First-principles data

DFT (r2SCAN) predicts that the enargite Cu₃AsS₄ (110) surface (CuS-terminated, with CuS and CuS beneath, from the bulk band edges) has an electron affinity of 4.73 eV.